Hf9N10H2 (P-3m1) by a search for other structures (r²SCAN, from learned potentials' guesses) => height above the crystal of the lowest other structure that a search finds 36 meV per atom
La2Tl (Pnma, orthorhombic) by a search for other structures (r²SCAN, from learned potentials' guesses) => height above the crystal of the lowest other structure that a search finds -14 meV per atom
LiCa3ErO5 (C2) by a search for other structures (r²SCAN, from learned potentials' guesses) => height above the crystal of the lowest other structure that a search finds -8 meV per atom
WNiPt (Imm2, orthorhombic) by a search for other structures (r²SCAN, from learned potentials' guesses) => height above the crystal of the lowest other structure that a search finds 4 meV per atom